Calculated properties

[r2SCAN+D3(BJ)-ATM] SrAs2O6 (C2/m, #12): enthalpy of formation = -1.8 eV/atom
[BEEF-vdW] SrCaCd2Sn2 (P3m1, #156): enthalpy of formation = -0.5 eV/atom
[HSE06] ordered Mg0.2Zn0.8O (I4/mmm, #139): enthalpy of formation = -1.7 eV/atom
[RPA@r2SCAN] Hf4Te3Se (C2): enthalpy of formation = -0.8 eV/atom